Computed values

PdAu [Pmma], (011) surface; r2SCAN; work function 5.3 eV
TaP<sub>2</sub> [C2/m], (20-1) surface; r2SCAN; work function 5.3 eV
La2SnSb3 [P-4m2], (111) surface; r²SCAN+rVV10; work function 3.9 eV
Sr2PdAu [P21/m], (001) surface; r2SCAN; work function 2.2 eV